K4Rb2S3 (space group C2/m, no. 12) | r²SCAN | volume 36 Å^3/atom